Computed values

r2SCAN+rVV10 gives NaBiSeS (R3m) a rate of change of the band gap with pressure of 17.1 meV/GPa, a computed volumetric deformation potential of the energy gap of -0.73 eV, a computed slope of the minimum direct gap vs. ln(V/V0) of 0.78 eV and a bulk modulus (K) of 42.8 GPa.